First-principles data

Formula, Case, Theory, Remark, Shortest cell edge in the pseudocubic setting [Å], Intermediate-length cell edge in the pseudocubic setting [Å], Longest pseudocubic lattice constant [Å]
monoclinic (P21/c) ZrO2 with Ge on 6.25% of the cation sites and uncompensated vacancies on 3.12% of the O sites, "stress-free, one quasi-random Zr30Ge2O62 cell", hybrid DFT (HSE06), not checked against measurements, 5.149, 5.189, 5.336
antipolar o-ZrO₂ (Pbca) with 3.12% Ba cation substitution compensated by 1.56% vacancies on the O sublattice, "polar-phase (111) in-plane lattice, ε∥ = -1%, this phase in its lowest-energy epitaxial orientation, single quasirandom Zr₃₁BaO₆₃ supercell", DFT (LDA), not checked against measurements, 4.983, 5.048, 5.211
P21/c monoclinic phase of HfO₂ with Nd dopants at 6.25% of cation sites and charge-neutralizing O vacancies at 1.56% of sites, "polar-phase (111) in-plane lattice, ε∥ = +2%, this phase in its lowest-energy epitaxial orientation, single quasirandom Hf₃₀Nd₂O₆₃ supercell", DFT (r2SCAN), not checked against measurements, 4.984, 5.147, 5.329
Ti-doped antipolar orthorhombic Pbca HfO₂ with 6.25% of the cation sites occupied by Ti, "polar-phase (001) in-plane lattice, ε∥ = -3%, this phase in its lowest-energy epitaxial orientation, single quasirandom Hf₃₀Ti₂O₆₄ supercell", DFT (r2SCAN), not checked against measurements, 4.861, 5.085, 5.252